Computed values

## low-density amorphous InGaZnO₄ (5.53 g/cm³), O atom (bonded to 2 Ga and 1 Zn; 2.49 Å from the defect) at interstitial H (charge -1; as a hydroxyl; nearest metals Ga at 2.4 Å, Zn at 2.5 Å, Zn at 2.5 Å, Zn at 2.9 Å and Ga at 3.1 Å)
DFT (r2SCAN) results
remark: such values missed their lab check; a learned potential made the glass; it may ionize in a larger cell; metals trap two of the electrons, and in HSE06 such forms are almost never as stable as charge +1; includes a lasting rearrangement of the glass
quadrupole coupling C_Q of ¹⁷O: 5.42 MHz
field-gradient asymmetry η: 0.11

## amorphous SiO₂ film surface with an areal OH density of 4.1/nm², reaction [C2H3O2]* + HfCp(NMe2)3 → NMe2* + [C2H3O2]Hf(C5H5)(NMe2)2 (HfCp(NMe2)3 = (cyclopentadienyl)tris(dimethylamido)hafnium) at a full inhibitor layer of acetic acid (bound by AcOH + OH* → C2H3O2* + H2O; 3.4 per nm²), A = 1.45 nm², P = 10 Pa
transition-state theory on optB88-vdW//r²SCAN+rVV10 results
remark: not checked against measurements; an unconfirmed saddle; one patch of a glass that a learned potential made; the separated products may be too high; the slab has a lower form; with estimated vibrations
log10 of the net rate per site in s⁻¹, ignoring competing reactions (150 °C): -5.7
log10 of the net rate per site in s⁻¹, ignoring competing reactions (250 °C): -5.6
log10 of the net rate per site in s⁻¹, ignoring competing reactions (350 °C): -5.5